Computed values

We ran DFT (PBEsol) on TiW3CN3 (space group Pmm2) and found that its electrical resistivity at 300 K is 21.1 μΩ·cm. We ran DFT (r2SCAN) on PdCl3F (space group Cm) and found that its average volume per atom is 20.3 Å³/atom. We ran hybrid DFT (HSE06) on rhombohedral CdHfAs2 (space group R-3m, #166) and found that its theoretical band gap is 0.00 eV. We ran MACE-MPA-0 (machine-learned potential) on stannite Cu2HgSnS4 (under biaxial strain of -0.75% in the (001) plane) and found that its lowest q = 0 optical phonon frequency ν_opt (minus sign if imaginary) is 46.08 cm^-1. When orthorhombic BaCa2S3 (space group Immm, #71) is calculated with BLYP, the E_form is -2.33 eV per atom. We ran hybrid DFT (HSE06) on monoclinic ordered AlP0.625Sb0.375 (space group Pm, #6) (+2.25% biaxial strain in (010), no Poisson relaxation) and found that its theoretical smallest valence-to-conduction band gap at the same k-point is 1.134 eV, its strain energy per atom is 12.86 meV/atom and its mean in-plane stress σ_∥ (positive = tensile) is 3.739 GPa. We ran hybrid DFT (HSE06) on YRh2Ga2C (space group Fmmm) and found that its average volume per atom is 16.8 Å³/atom. When delafossite CuInO2 (space group R-3m) (+3.6% shear strain between [11-20] and [1-100]) is calculated with DFT (r2SCAN), the strain energy per atom is 3.014 meV/atom and the shear stress component is 1.961 GPa. When hexagonal SrPt2Zn3 (space group P6/mmm, #191) (applied [11-20]–[1-100] shear of +2.25%) is calculated with DFT (r2SCAN), the lowest q = 0 optical phonon frequency ν_opt (minus sign if imaginary) is 80.08 cm^-1. When TiSiC2 (space group R3m) is calculated with DFT (PBEsol), the hole effective mass (harmonic mean over directions) is 1.370 mₑ, the G_H is 64.44 GPa, the E_VRH is 173.6 GPa, the single-crystal elastic constant C11 is 348.7 GPa and the single-crystal elastic constant C12 is 112.8 GPa. When trigonal Mg2GeO4 (space group P-3m1, #164) is calculated with DD-r²SCANH, the theoretical band gap is 7.41 eV. In experiments on Mg2GeO4 (spinel, Fd-3m), the optical gap is 5.1 eV (film, spectroscopic ellipsometry). When cubic HfAuCoZn (space group F-43m, #216) is calculated with DFT (PBEsol) (remark: not the ground state), the maximum spin magnetic moment on a single atom is 0.860 Bohr magnetons.